{"compound": "SiO2 (amorphous, OH surface density 4.1/nm²)", "system": "etch step (*O)2Si(OH)2 + H2O(g) + H2O(g) → (*O)Si(OH)3 + *OH + H2O(g) (H2O breaking the Si-O back bond, with a second H2O as the proton's relay; once the site has reacted with 1 H2O), at the Si that starts bonded to O at 1.61, O at 1.63, O at 1.63 and O at 1.63 Å, whose 1.63 Å bond breaks, 1.45 nm² cell", "method": "r2SCAN+rVV10", "remark": "one patch of a glass that a learned potential made; one site of one small amorphous model; the surface is metastable, as it has a lower form; so low a frequency is only rough", "lower bound on the imaginary frequency of the transition state [cm⁻¹]": 115}